Simulation summary

r²SCAN predicts that K<sub>2</sub>MgGeS<sub>4</sub> (I-42m) has an atomic volume of 23.9 Å3/atom.

GGA-PBEsol predicts that RhTiBaP2 (#119) has a lattice parameter along the a axis of 3.943 angstrom, a length of lattice vector c of 12.88 angstrom, a theoretical density of 5.808 g/cm³, an average nearest-neighbor distance ⟨d<sub>NN</sub>⟩ of 2.596 angstrom and a closest atom–atom distance of 2.412 angstrom.

r2SCAN+rVV10 predicts that a neutral F interstitial in TaSn2SSe5 (Cm) (27-atom cell) has an average DOS within approximately ±0.4 eV of the Fermi level of 0.236 states/eV per atom.

r²SCAN gives a neutral O interstitial (O<sub>i</sub>) in BaAg<sub>2</sub>F<sub>8</sub> (I422) (supercell size: 33 atoms, reference: pure elements) a defect formation enthalpy ΔH<sub>f</sub> of 1.70 eV.

r2SCAN+rVV10 gives ordered In<sub>0.5</sub>Ga<sub>0.5</sub>S (P2<sub>1</sub>/m) a formation energy of -0.65 eV atom⁻¹.

GGA-PBEsol gives a Ge atom occupying an Al lattice site (Ge<sub>Al</sub>) (site 4 of 4) in Pt<sub>2</sub>AgCuAl<sub>4</sub> (Pmm2) (1 out of 16) an average DOS within approximately ±0.4 eV of the Fermi level of 0.293 states/eV per atom.

AM05 gives the (11-20) surface of Nb4AlC2As (P-6m2) (4.8 Å film) an average DOS within approximately ±0.2 eV of the Fermi level of 0.635 states/eV per atom.

GGA-PBEsol gives Rb<sub>6</sub>Zn<sub>3</sub>PTe<sub>5</sub> (P1) (intermediate defect pair) a theoretical widest band gap in the vicinity of the Fermi level of 1.502 eV and a theoretical energy gap between occupied and unoccupied states of 0.264 eV.

r2SCANh gives Mg substituting for Li in Na2Li2RuO4 (C2/m) (1 in 6) (remark: not the ground state; doubtful) a theoretical widest band gap in the vicinity of the Fermi level of 0.660 eV.

HSE gives the (010) surface of BaHfSe3 (Cmcm) (10.7 Å film) a theoretical E<sub>g</sub> (direct) of 1.261 eV.

PET-OMat-S (machine-learned potential) predicts that PtAu<sub>4</sub>Ag<sub>4</sub> (I4/mmm) has a G<sub>Hill</sub> of 26.37 GPa, a Young's modulus E in the Hill approximation of 73.77 GPa, an elastic constant C<sub>11</sub> of 176.8 GPa, an elastic constant C<sub>12</sub> of 87.37 GPa, an elastic constant C<sub>13</sub> of 105.1 GPa and an elastic constant C<sub>33</sub> of 144.5 GPa.

r²SCAN gives the (11-20) La<sub>4</sub>Zn<sub>3</sub>Ga surface (R-3m) (13.1-Å-thick slab) an average DOS within approximately ±0.2 eV of the Fermi level of 0.895 states/eV per atom.

r2SCAN+SOC predicts that a neutral vacant Nb site (Va<sub>Nb</sub>) (3-fold site) in niobium nitride (P-62m) (36-atom host supercell) has an average DOS within approximately ±0.4 eV of the Fermi level of 0.220 states/eV per atom.

GGA-PBEsol gives the (10-10) RuZn<sub>2</sub>Si surface (P6<sub>3</sub>/mmc) (6.9-Å-thick slab) a γ<sub>surf</sub> of 2.03 J/m².

HSE gives PtCaH4 (#71) a formation energy of -0.56 eV atom⁻¹.

r²SCAN predicts that BaNi<sub>2</sub>SnSb (P4/nmm) has an average DOS within approximately ±0.4 eV of the Fermi level of 0.666 states/eV per atom.

HSE06+D3 predicts that an isolated sheet of InAt<sub>3</sub> (C2/m) (number of layers: 1) has a CBM depth below vacuum of 4.14 eV.

SOGGA gives the (101) surface of V5RhPt4 (P4/mmm) (10.6 Å film) (remark: doubtful: it includes the strain energy of another functional's geometry) a γ<sub>surf</sub> of 3.13 J/m².

HSE gives the (010) ScNb<sub>2</sub>O<sub>6</sub> surface (P2<sub>1</sub>/c) (4.8-Å-thick slab) (remark: doubtful: the k-points may have missed a band edge, or a crossing of bands) an ionization potential (IP) of 3.96 eV.

AM05 gives a Ge atom occupying a Ga lattice site (Ge<sub>Ga</sub>) (site 2 of 2) in ordered Ga<sub>0.6</sub>Al<sub>0.4</sub>As (I-4m2) (1 out of 9) (remark: doubtful: it includes the strain energy of another functional's geometry) a substitution energy of 1.45 eV.

HSE gives a Po atom occupying a Te lattice site (Po<sub>Te</sub>) in a sheet of TeSe<sub>2</sub> (1 out of 12) (remark: doubtful: the cells may differ in a second way, such as a distortion that only some of them made, so their differences needn't come from the stated change) a theoretical widest band gap in the vicinity of the Fermi level of 1.997 eV and a theoretical energy gap between occupied and unoccupied states of 1.997 eV.

GGA-PBEsol gives the (110) surface of Ti5Se4 (I4/m) (13.6 Å film) an average DOS within approximately ±0.2 eV of the Fermi level of 0.655 states/eV per atom.

r²SCAN predicts that Sc<sub>4</sub>PTeS<sub>2</sub> (Imma) has a theoretical density of 4.116 g/cm³, an average nearest-neighbor distance ⟨d<sub>NN</sub>⟩ of 2.667 angstrom, a lattice parameter along the a axis of 7.676 angstrom, a unit-cell edge length b of 10.93 angstrom, a length of lattice vector c of 7.740 angstrom and an avg. distance from Te to its 6 NNs of 2.731 angstrom.

GGA-PBEsol gives a neutral vacant Ag site (Va<sub>Ag</sub>) (site 1 of 2) in RbAgBr<sub>3</sub> (I4/m) (supercell size: 30 atoms, reference: pure elements) a defect formation enthalpy ΔH<sub>f</sub> of 1.37 eV.